With HSE06, we obtain for rhombohedral SnGeSi6 (No. 160) a computed smallest direct gap of 0.839 eV.
Calculations on monoclinic WMoS2Se2 (No. 6) ((001) biaxial strain, ε = +2%) with PBE+D3(BJ) yield a V/N of 19.2 Å³/atom.